DFT results

Ga₃AlNa₄P₄H₄ [No. 8] by r2SCAN → volume 17.1 Å³ per atom
AlIn₃As₂Sb₂ [No. 25], tin-for-arsenic substitution (SnAs) (next to 4 In), 1/8 substitution by optPBE-vdW → calculated gap between filled and empty levels 0.000 eV